DFT (r2SCAN) predicts that the VMoSi(10-10) surface (P-62m) (17.2 Å thin film) has an average nearest-neighbor distance of 2.460 angstrom, a vertical distance between the film's topmost and bottommost nuclei of 15.59 angstrom and a min. internuclear distance of 2.344 angstrom.